Computed values

RPBE gives Si (Fd-3m) (in hydrostatic tension) a mean stress σm in hydrostatic tension at 12% mean normal strain of 13.1 GPa, a mean stress σm in hydrostatic tension at 14% mean normal strain of 13.3 GPa, a mean stress σm in hydrostatic tension at 16% mean normal strain of 13.2 GPa and a mean stress σm in hydrostatic tension at 18% mean normal strain of 12.9 GPa.
DFT (r2SCAN) gives SiO2 (P3121) (α-quartz structure, in hydrostatic tension) (remark: the structure may change to another form before the highest stress; past the peak, where the crystal may have given way) a mean stress σm in hydrostatic tension at 19% mean normal strain of 30.0 GPa.
DFT (r2SCAN) gives Si3N4 (P63/m) (β-Si3N4-type structure, in hydrostatic tension) a mean stress σm in hydrostatic tension at 12% mean normal strain of 43.4 GPa, a mean stress σm in hydrostatic tension at 13% mean normal strain of 43.9 GPa and a mean stress σm in hydrostatic tension at 13.5% mean normal strain of 43.7 GPa.
DFT (PBEsol) gives Ir (Fm-3m) (in hydrostatic tension) (remark: past the first instability in r2SCAN) a mean stress σm in hydrostatic tension at 8% mean normal strain of 49.2 GPa, a mean stress σm in hydrostatic tension at 10% mean normal strain of 52.7 GPa, a mean stress σm in hydrostatic tension at 12% mean normal strain of 54.2 GPa, a mean stress σm in hydrostatic tension at 14% mean normal strain of 54.3 GPa, a mean stress σm in hydrostatic tension at 16% mean normal strain of 53.3 GPa and a mean stress σm in hydrostatic tension at 18% mean normal strain of 51.6 GPa.